Crystal, Space group, System, measured, Functional, Result
cuprite Cu₂O, -, -, band gap 2.2 eV (direct), vdW-DF-cx, calculated widest gap in the density of states around EF 0.514 eV; calculated gap between the highest occupied and lowest unoccupied levels 0.514 eV
pyrochlore In₂Si₂O₇, -, "substitutional Ge impurity at the Si site, site fraction 1/8", -, DFT-r2SCAN, substitution energy 3.09 eV
Al₅N₄P, Imm2, -, -, PET-OMat-S (machine-learned potential), incompressibility 156 GPa
Y6As2SbBi3, P-1, -, -, DFT-HSE06, density of states N(E) averaged over approximately EF ± 0.4 eV 0.110 states/eV per atom